Ga substituting for Cd in defect chalcopyrite CdIn2Te4 (I-4) (1 in 5) was studied in r2SCAN, where its lattice constant a equals 6.338 Å, its lattice constant c equals 12.62 Å, its mean distance from the doped site to its 4 nearest neighbours equals 2.705 Å and its change in volume per atom equals -0.556 %. Within AM05, the (001) surface of FeCo3 (C2/c) (8.1 Å film) is found to have a work function of 4.89 eV.